First-principles data

TaNbCu2Al2 in Amm2, neutral Nb-on-Al antisite (next to 2 Al, 4 Cu, 3 Nb and 3 Ta), 36-atom cell, from the pure elements by r2SCAN → E$_{f}$ 1.66 eV
In3AlN4 in Amm2, neutral N vacancy (next to 2 Al and 2 In), 32-atom cell, from the pure elements by SevenNet-l3i5 (machine-learned potential) → E$_{f}$ 2.65 eV
IrPt2CuAl8 in C222, neutral Cu-on-Pt antisite (next to 8 Al and 2 Ir), 36-atom cell, from the pure elements by HSE06 (remark: doubtful: it includes the strain energy of another functional's geometry) → E$_{f}$ 1.42 eV
Au$_{3}$Ag$_{2}$In$_{4}$ in P3m1, #156, neutral antisite In on the Ag sublattice (10-fold site), 36-atom cell, from the pure elements by PET-MAD-S 1.6 (machine-learned potential) → E$_{f}$ -0.71 eV